Sn at the coincidence-site interface joining Cu(001) to TiN(001), one solute atom per 0.83 nm², with TiN strained 1.5% and 1.5% to fit a 13:9 surface-cell match at 33.7° rotation | PBEsol (remark: not checked against measurements; an idealized interface, with no sites tried inside the TiN) | solute binding energy at the most stable site relative to a substitutional site in bulk Cu, negative if bound -0.81 eV
amorphous In-Zn oxide (In:Zn = 5:1), O atom (bonded to 2 In and 1 Zn; 2.70 Å from the defect) at two interstitial H from a split H2 (charge 0; as one H on metal and a hydroxyl; the metals nearest to either H are In at 1.8 Å, Zn at 2.3 Å, Zn at 2.4 Å, In at 2.8 Å and In at 2.8 Å) | HSE06 on r2SCAN geometries (remark: such values missed their lab check; a learned potential made the glass) | ¹⁷O NMR quadrupolar coupling parameter C_Q 5.78 MHz
aqueous wet-etch step in which HF breaks the Si-Br bond of Si(SiH3)3-Br (a cluster model for silicon previously etched with a halogen), associative pathway, 6 additional explicit waters, etchant concentration 1 mol/L | LC-ωPBE-D3(BJ)/SMD//B3LYP-D4 (remark: this method missed its lab check; no saddle was found, so a constrained structure stands in for it) | ΔG of TS1 for Si-F bond formation at 25 °C with respect to the separate reactants 34.8 kJ mol⁻¹
gas-phase dissociation SbCl3(NHMe2)⁺ (in loosely held pieces) → SbCl3 + HNMe2⁺ | ωB97M-V//ωB97X-D3(BJ) (remark: not checked against measurements) | fragmentation energy at 0 K 0.68 eV